Calculated properties

| Formula | Space group | Theory | E_form [eV per atom] |
|---|---|---|---|
| Pa4TiMo | P6/mmm | GGA-PBEsol | 0.01 |